DFT results

GGA-PBEsol predicts that MgCdZnTe3 (P3m1) (+1% biaxial strain in the (0001) plane, other dimensions held) has a mh* (harmonic average over directions) of 0.206 mₑ.